| formula | space group | case | method | remark | isotropic ²⁷Al hyperfine coupling a [MHz] | axial ²⁷Al hyperfine coupling b (A∥ = a + 2b) [MHz] |
|---|---|---|---|---|---|---|
| alpha-Al₂O₃ | R-3c, rhombohedral | arsenic-on-oxygen substitution, charge 0, spin 1/2, about C2 symmetry, nucleus: Al with 5 O at 1.76 to 2.17 Å and 1 As at 2.15 Å, 2.15 Å from the atom with the most spin, mean of 2 alike | r²SCAN on HSE06 geometries | the isotropic part lacks core polarization | -26.3 | 0.97 |
| w-AlN | - | vacant aluminum site, charge -1, spin 1, about Cs symmetry, nucleus: Al with 4 N at 1.87 to 1.89 Å, 1.87 Å from the atom with the most spin, mean of 2 alike | PBEsol on HSE06 geometries | the isotropic part lacks core polarization | -11.3 | 0.45 |